compound, symmetry, system, functional, calculated bandgap energy [eV]
CrPtNi3 intermetallic, #12, "(100)-oriented surface, film thickness 19.0 Å", HISS, 0.00